{"formula": "AcSnH", "sg": "Cmcm", "xc": "r2SCAN", "states at the Fermi level [per eV per atom]": 0.21}
{"formula": "YAgZn10", "sg": "Pmmm", "xc": "r2SCAN", "states at the Fermi level [per eV per atom]": 0.28}